DFT results

Task: estimate the TASK on r²SCAN geometries result for Se-substituted cubic BN (F-43m) ([Se] = 2.7×10²¹ cm⁻³, 3.12% of N sites) (periodic neutral impurities, r2SCAN lattice of the undoped host, spin-orbit coupling neglected) (remark: not checked against measurements).
Answer: change in energy with doping of the lowest level arising from valence band edge splitting -1.240 eV, spectral weight (SW) of the lowest of the levels split from the top of the valence band 9 %, Ev(doped) − Ev(undoped) for the second-lowest sublevel of the split edge 0.181 eV and weight of the second-lowest split VBM level in the spectral function 88 %

Task: estimate the PBEsol on HSE06 geometries result for O on C's site next to Ti on Si's site in 4H-SiC (P63mc) (4H polytype, charge +1, spin 1/2, on the hexagonal site of C and the quasi-cubic site of Si, about Cs symmetry, nucleus: Si with 4 C at 1.86 to 1.91 Å, 3.24 Å from the atom with the most spin) (remark: the isotropic part lacks core polarization).
Answer: isotropic hyperfine constant a(²⁹Si) -45.9 MHz and anisotropic HF interaction constant b for ²⁹Si (defined by A∥ = a + 2b) -1.47 MHz